Computed values

the gas-phase dissociative ionization e⁻ + Bi(NMe2) → Bi + NMe2⁺ + 2 e⁻; B2GP-PLYP-D3(BJ)//ωB97X-D3(BJ) (remark: not checked against measurements; a ground state's spin is unsure; the ion is taken intact, though it has a lower isomer); minimum energy thermochemically required for the reaction at 0 K 10.42 eV
Heusler GaHfNi₂, r2SCAN structure; r²SCAN + spin-orbit coupling; average Fermi velocity 3.93 ×10⁵ m/s
bare (110) face of tungsten, reaction [C2H5O]* + Hf(MeCp)2Me(OMe) → Me* + [C2H5O]Hf(MeCp)2(OMe) (Hf(MeCp)2Me(OMe) = methoxo(methyl)bis(methylcyclopentadienyl)hafnium) at a full inhibitor layer of ethanol (bound by EtOH → C2H5O* + ½ H2; 6.7 per nm²), less one molecule per cell,, 1.48 nm² cell, gas at 10 Pa; transition-state theory on optB88-vdW//r²SCAN+rVV10 (remark: not checked against measurements; a higher saddle may lie on the way; an inhibitor lifts off the surface, over an unknown barrier; from a constrained structure, not a true saddle; includes a rearrangement of the surface; the reference layer relaxed to a lower form; the top may be a constrained point on the way into the layer; with estimated vibrations); log10(k/s⁻¹) from the adsorbed state at 250 °C -14.1
gaseous SiFClBr, name: bromochlorofluorosilyl radical; ωB97M-V without VV10//ωB97X-D3(BJ); permanent electric dipole moment 0.87 D
Mo thermal ALD on Mo(110) with Mo(C₆H₆)₂ as the precursor and CH₃CH₂OH as the co-reactant, doses: 10 Pa for 2 s then 100 Pa for 10 s, with 5 s purges; a mean-field microkinetic model on optB88-vdW//rev-vdW-DF2 (worse than guessing on published processes) (remark: this model missed its lab check; the model has no sink for the precursor's carbon, so any that stays limits growth; no growth of Mo, with solid C favoured; that may be false, as this functional puts deposition too far uphill; the precursor alone deposits more if its residues can form a compound); net GPC (Mo, 400 °C) 0.00 atoms/nm²
Sn(NMe2)4 adsorbed on bare Ir(111), coverage 0.98 per nm², reacted: split into SnC6H18N3 (on Ir) and C2H6N (on Ir), 1 Sn-N bond opened; r²SCAN+rVV10 (remark: this method missed its lab check; other products may be lower); ΔE_ads, reactive, from the gas phase (exothermic < 0) -4.65 eV
α-Si₃N₄, silicon-site calcium, on the 6c site with 4 N neighbours at a mean 1.74 Å; DD-RSH-CAM; minimum Ca–N interatomic distance in charge state +4 2.31 Å; Ca off-site displacement, q = +4 1.94 Å; minimum Ca–N interatomic distance in charge state 0 2.30 Å; Ca off-site displacement, q = 0 2.13 Å; minimum Ca–N interatomic distance in charge state -1 2.25 Å; Ca off-site displacement, q = -1 1.98 Å
(111) surface of silicon with one H atop every top-layer Si atom, etch step (*Si)SiH(OH)2 + HF(g) + H2O(g) → *SiH + H2O(g) + SiHF(OH)2(g) (HF breaking the last Si-Si back bond, with H2O as the proton's relay), 1.15 nm² cell; transition-state theory on RPBE//r²SCAN+rVV10 (remark: r2SCAN+rVV10 missed its lab check on barriers; a lower path may exist); log10 of the rate constant (s⁻¹) from the adsorbed state at 25 °C -22.2; log10 of the rate constant (s⁻¹) from the adsorbed state at 250 °C -7.7; log10 of the rate constant (s⁻¹) from the adsorbed state at 600 °C 0.0
gas-phase ion-pair formation e⁻ + ZnCl2(OMe2) → ZnCl(OMe2)⁺ + Cl⁻ + e⁻; B2GP-PLYP-D3(BJ)//ωB97X-D3(BJ) (remark: not checked against measurements); minimum energy thermochemically required for the reaction at 0 K 7.33 eV
clean Si(001)-2x1 with its in-plane lattice constant changed by −1.5%, reaction Al (adatom) + Si (top layer) → Al (top layer) + Si (adatom) (an adatom's exchange into the top layer), 2.29 nm² cell; transition-state theory on RPBE//r²SCAN+rVV10 (remark: not checked against measurements; a lower path may exist); log10 of the rate constant in s⁻¹ at 400 °C 2.4; log10 of the rate constant in s⁻¹ at 600 °C 4.9; log10 of the rate constant in s⁻¹ at 800 °C 6.4; log10 of the rate constant in s⁻¹ at 1000 °C 7.4
zinc blende GaAs in F-43m, No. 216, defect pair of gallium-site silicon and a gallium vacancy defect, charge -2, atom: Si with 4 As at 2.36 to 2.42 Å, part of the defect; PBEsol ΔSCF on r²SCAN geometries (remark: such values missed their lab check; one k-point can split like atoms by about 0.3 eV; the frozen core may make Si's shifts 10 to 20% too large; less sure, as charge may have moved towards the hole); Si 2p core-level shift with respect to Si_Ga in the +1 charge state -0.81 eV
the gas-phase dissociative ionization e⁻ + Bi(SH) → Bi + SH⁺ + 2 e⁻; ωB97M-V//ωB97X-D3(BJ) (remark: not checked against measurements); minimum energy thermochemically required for the reaction at 0 K 12.69 eV
gas-phase negative ion formation via e⁻ + MnH(CO) → Mn(CO) + H⁻; CCSD(T)//ωB97X-D3(BJ) (remark: not checked against measurements; spin-contaminated; a ligand is only loosely held, with no true bond); minimum energy thermochemically required for the reaction at 0 K 1.32 eV
amorphous InGaZnO4 of low density (4.75 g/cm³), O atom (bonded to 1 In, 1 Ga and 1 Zn; 3.03 Å from the defect) at an O vacancy (charge 0; the missing O was bonded to 1 In and 2 Ga; nearest metals Ga at 1.5 Å, In at 1.9 Å, Ga at 2.7 Å, Zn at 3.2 Å and Zn at 3.3 Å); r²SCAN (remark: not checked against measurements; a learned potential made the glass; with the core hole its sign may differ); initial-state O 1s binding energy relative to the average for oxygen in the defect-free film 0.25 eV; initial-state contribution to the O 1s binding energy shift, referenced to the same atom with no defect present -0.18 eV
wurtzite ZnO in P63mc, vacancy of O next to a vacancy of O, charge +1, spin 1/2, about C1 symmetry, nucleus: Zn with 3 O at 1.93 Å, 3.3 Å from the atom with the most spin; DD-PBE0 on HSE06 geometries (remark: this charge is never the stable one); ⁶⁷Zn quadrupolar coupling constant CQ 45.0 MHz; integrated spin magnetization in the atom's Voronoi volume 0.159 electrons
wz-GaN with Zr and compensating vacancies on 12.5% and 4.17% of the cation lattice sites, respectively, stress-free, one quasi-random Ga40Zr6N48 cell, uniform polarization reversal through the layered hexagonal structure; r²SCAN (remark: the same calculation in r2SCAN+rVV10 missed its lab check; real films switch at far lower fields); intrinsic coercive field from the maximum slope of the switching path, forward 27.5 MV/cm; intrinsic coercive field from the maximum slope of the switching path, backward 28.0 MV/cm
amorphous In-Zn-O with In:Zn = 1:1, O atom (bonded to 3 In and 1 Zn at 2.01 to 2.38 Å), defect-free, quenched sample 2; HSE06 on r²SCAN geometries (remark: such values missed their lab check; a learned potential made the glass); ¹⁷O C_Q -4.20 MHz
a-In–Ga–Zn–O with cation ratio In:Ga:Zn = 2:2:1, In atom (bonded to 6 O; 3.63 Å from the defect) at interstitial H (charge -1; as a hydroxyl; nearest metals Ga at 2.7 Å, In at 2.7 Å, In at 2.8 Å, In at 2.9 Å and In at 3.1 Å); LAK on r²SCAN geometries (remark: such values missed their lab check, which had only other elements; a learned potential made the glass; metals trap two of the electrons, and in HSE06 such forms are almost never as stable as charge +1); quadrupole coupling constant C_Q of ¹¹⁵In -158 MHz
Ru(0001), with a quarter layer of O in hcp hollows (2×2), etch step HF(g) → F (on 1 Ru) + H (on 1 O) (HF splitting its H-F bond, starting over Ru and O), 1.01 nm² cell; transition-state theory on rev-vdW-DF2//r²SCAN+rVV10 (remark: not checked against measurements); log10 of the rate per vacant site in s⁻¹ for barrier crossing from the gas phase, 1 Torr and 600 °C 4.3; log10 of the rate constant (s⁻¹) from the adsorbed state at 25 °C 10.5; log10 of the rate constant (s⁻¹) from the adsorbed state at 250 °C 11.4; log10 of the rate constant (s⁻¹) from the adsorbed state at 600 °C 11.9
O interstitial in an amorphous In-Zn mixed oxide (In:Zn = 2:1 by moles of metal), at a site where it rests at charge 0 as a peroxide ion, with O bonded to In at 2.17 Å, In at 2.18 Å, and O bonded to In at 2.14 Å, In at 2.26 Å; DD-PBE0 (remark: a learned potential made the glass; not checked against measurements, and a related check on crystals missed; one site in one model); Ec − ε(2-/0) 0.88 eV; ε(2-/0) − Ev 1.75 eV
a-In–Ga–Zn–O with cation ratio In:Ga:Zn = 1:3:6, Ga atom (neighbours O at 1.81, 1.84 and 1.90 Å; nearest metal Ga at 2.73 Å; 1.64 Å from the defect) with the most spin in its sphere at an O vacancy (charge +1; the missing O was bonded to 2 Ga and 1 Zn; nearest metals Ga at 1.6 Å, Ga at 1.8 Å, Zn at 2.5 Å, Ga at 3.4 Å and Zn at 3.5 Å); r²SCAN (remark: not checked against measurements; a learned potential made the glass; this method's Ga and In couplings were 30 to 70% too small in two measured radicals; the isotropic part lacks core polarization; this form is never the stable one in HSE06); ⁶⁹Ga isotropic hyperfine coupling constant 919 MHz; ⁶⁹Ga hyperfine tensor eigenvalue closest to zero 856 MHz; ⁶⁹Ga hyperfine principal value (intermediate in magnitude) 859 MHz; largest-magnitude principal value of the ⁶⁹Ga hyperfine tensor 1042 MHz
the reaction TiF4* + Al* → TiF3* + AlF* on Al-terminated γ-TiAl(110); harmonic transition-state theory on rev-vdW-DF2 (remark: this method missed its lab check on barriers; the saddle is only one stage's, and another may be higher; DFT didn't follow the whole path); log10 of the forward rate coefficient in s⁻¹ per surface site at 200 °C, for unit coverages of the reactants 8.6; log10 of the forward rate coefficient in s⁻¹ per surface site at 300 °C, for unit coverages of the reactants 9.4; log10 of the forward rate coefficient in s⁻¹ per surface site at 400 °C, for unit coverages of the reactants 9.9; log10 of the backward rate constant in site⁻¹ s⁻¹ at 300 °C and unit coverages 8.8
phosphosilicate glass with one P to eight Si (modelled as Si32P4O74), one Cl2 molecule, at one cell's lowest site, centred 2.67 Å from the nearest atom of the undisturbed glass, closest contact Cl to O 2.84 Å; r²SCAN+rVV10 (remark: not checked against measurements; the glass is a bond-switching model); incorporation energy relative to the isolated gas species (negative if bound) -0.09 eV; E_sol(with ZPE) − E_sol(without ZPE) 0.04 eV
amorphous In-Ga-Zn oxide (In:Ga:Zn = 1:3:2), Ga atom (bonded to 5 O at 1.83 to 2.18 Å), defect-free, quenched sample 3; r²SCAN with semicore states (remark: such values missed their lab check; a learned potential made the glass); C_Q (e²qQ/h) of ⁷¹Ga 26.1 MHz